First-principles data

With PBE0, we obtain for Nb on the Hf site neighboring N in an interstitial position in baddeleyite-type HfO2 (remark: Nb_Hf–N_i(-2) can rearrange into a lower defect; Nb_Hf–N_i can rearrange into a lower defect) a (0/2-) thermodynamic transition level above the valence band edge of 3.80 eV.

Calculations on Y on the Sr site in Sr2P6O17 (P2_1) (site 2a at 0.19 0 0.38) with r2SCAN with HSE06 band edges yield a (+/-) thermodynamic transition level above the valence band edge of 4.92 eV and a (+/-) thermodynamic transition level below the conduction band edge of 2.57 eV.